Q: What does HSE06+D3(BJ) give for C2Cl4S2 [P21/c]?
A: The formation energy is -0.05 eV/atom.

Task: estimate the optB86b-vdW result for RhCu3Al4 [P4/mmm].
Answer: formation energy -0.40 eV/atom

Q: What does RPA@r2SCAN give for calcium lead fluoride (CaPb2F6) [Immm]?
A: The formation energy is -3.01 eV/atom.

Q: What does SevenNet-l3i5 (machine-learned potential) give for ScZrNi2 [Amm2]?
A: The formation energy is -0.49 eV/atom.

Task: estimate the DFT (PBEsol) result for Rb2Cs2OI2 [I4/mmm].
Answer: formation energy -1.45 eV/atom

Q: What does optPBE-vdW give for Mo2GaC [R3m]?
A: The formation energy is -0.14 eV/atom.

Q: What does PET-MAD-S 1.6+D3(BJ) (machine-learned potential) give for cadmium zinc telluride (Cd3Zn2Te5) [R3m]?
A: The formation energy is -0.53 eV/atom.

Task: estimate the DFT (PBEsol) result for barium strontium copper oxide (BaSrCu4O4) [I-4m2].
Answer: formation energy -1.41 eV/atom

Task: estimate the DFT (PBEsol) result for intermetallic W3Mn [Cmmm].
Answer: formation energy 0.07 eV/atom

Task: estimate the DFT (PBEsol) result for AlCdPS [R3m].
Answer: formation energy -0.61 eV/atom

Q: What does DFT-LDA give for hafnium zirconium titanium oxide (HfZr2TiO8) [Imm2] (remark: doubtful: it includes the strain energy of another functional's geometry)?
A: The formation energy is -3.72 eV/atom.

Q: What does r2SCAN+SOC give for PdKRb2Cl5F [Cm]?
A: The formation energy is -1.73 eV/atom.

Task: estimate the TM result for intermetallic TiSn [P63/mmc].
Answer: formation energy -0.19 eV/atom

Q: What does DFT (PBEsol) give for NaPH2 [Imm2]?
A: The formation energy is -0.19 eV/atom.

Q: What does HSE06 hybrid DFT give for WMoN [Imma]?
A: The formation energy is -0.17 eV/atom.

Q: What does r2SCAN+rVV10 give for intermetallic BaIr2Sn2 [I4/mmm]?
A: The formation energy is -0.47 eV/atom.

Q: What does DFT (PBEsol) give for ZrKAsO5 [C2/c]?
A: The formation energy is -2.30 eV/atom.

Q: What does BEEF-vdW give for CsInZrF6 [C2]?
A: The formation energy is -3.27 eV/atom.

Q: What does SCAN give for rubidium sodium iodide (Rb3NaI4) [Cmmm] (remark: doubtful: it includes the strain energy of another functional's geometry)?
A: The formation energy is -1.74 eV/atom.

Task: estimate the HSE06 hybrid DFT result for BiPO4 [Cmcm].
Answer: formation energy -2.04 eV/atom
When BiPO4 (monoclinic, P21/c) is measured, the formation enthalpy is -1173 kJ/mol.

Q: What does SevenNet-0 (machine-learned potential) give for AcLiPH [P4/nmm]?
A: The formation energy is -0.91 eV/atom.

Q: What does DFT (PBEsol) give for AlGaS3 [Cc]?
A: The formation energy is -0.88 eV/atom.

Task: estimate the r2SCAN meta-GGA result for yttrium sulfide (Y2S) [P4/nmm].
Answer: formation energy -1.54 eV/atom

Q: What does DFT (PBEsol) give for intermetallic TaNb7Mo4 [I4/mmm]?
A: The formation energy is -0.09 eV/atom.